Computed values

1. NbFeSb in F-43m, cubic: rVV10 spin moment of Nb 0.00 μB, spin moment of Fe 0.00 μB